Simulation summary

crystal & space group & case & observed & theory & remark & result \\
\hline
Hf$_{6}$PbAs$_{2}$ & #143 & on the lattice of Hf6GeAs2 & - & r2SCAN & - & mean distance to the nearest neighbour 2.702 Å; mean distance from the Pb site to its 9 nearest neighbours 2.873 Å \\
Na$_{2}$IrF$_{6}$ & #162 & - & - & HSE06 & - & lattice constant a 5.479 Å; lattice constant c 4.691 Å; density 4.795 g/cm³; mean distance to the nearest neighbour 2.022 Å; shortest distance from F to its first shell of neighbours 1.938 Å; longest distance from F to its first shell of neighbours 1.938 Å \\
Hf5C4N & Immm & - & - & MACE-MPA-0 (machine-learned potential) & - & energy of formation -1.2 eV/atom \\
BaFePtO$_{6}$ & #163 & spins ferromagnetic & - & PBEsol & - & density of states within about 0.4 eV of the Fermi level 0.502 states/eV per atom; spin polarisation near the Fermi level 23.22 %; largest spin moment on one atom 1.902 μB \\
Fe$_{10}$CoPd & #12 & -1% uniaxial strain along [010] & - & PBEsol+DMFT & - & theoretical band gap 0.0 eV \\
InB$_{2}$NAs$_{2}$ & #156 & - & - & OFR2 & - & density of states within about 0.4 eV of the Fermi level 0.184 states/eV per atom \\
Ti$_{3}$Au$_{5}$ & #123 & - & - & BEEF-vdW & - & density of states within about 0.2 eV of the Fermi level 0.816 states/eV per atom; spin polarisation near the Fermi level 24.52 %; largest spin moment on one atom 0.604 μB \\
D03-ordered Fe$_{3}$Al & - & +2% biaxial strain in the (111) plane, other dimensions held & unstrained Fe3Al (Fm-3m): ordered moment = 1.46 μB (for Fe, Fe II site, average) & WC & - & density of states within about 0.2 eV of the Fermi level 0.936 states/eV per atom; mean Fermi velocity 2.529 10⁵ m/s; spin polarisation near the Fermi level -51.52 %; largest spin moment on one atom 2.368 μB \\
LaPt$_{5}$As & #123 & - & - & PBEsol & without LO-TO splitting & top optical phonon 229 cm-1 \\
Kr & #194 & - & - & SevenNet-0+D3(BJ) (machine-learned potential) & - & volume 52 Å³/atom \\
Mn3PtPd2 & P4/mmm & - & - & PET-OMat-S (machine-learned potential) & not the ground state & bulk modulus 120 GPa \\
C$_{2}$Cl$_{4}$N$_{3}$P & #63 & at 1 GPa & - & r2SCAN+D3(BJ) & - & theoretical band gap 3.9 eV \\